Computed values

With PBEsol, we obtain for In6PSb5 (space group C222, no. 21) (1.5 GPa) a volume per atom of 31.9 Å^3/atom.